With r²SCAN on r²SCAN+rVV10 geometries, we obtain for a free-standing (001) film of 6 cation layers cut from monoclinic (P21/c) HfO2 (2×1 cell, bare, doped with 2 Lu for Hf and 1 O vacancy per 53 Å² cell, dopants in the middle layers) (remark: not checked against measurements) an E_sol(Lu), bixbyite Lu₂O₃ consumed, monoclinic HfO₂ released of 0.804 eV per Lu and a magnitude of the doping-induced change in the vacuum-level step of 0.19 eV.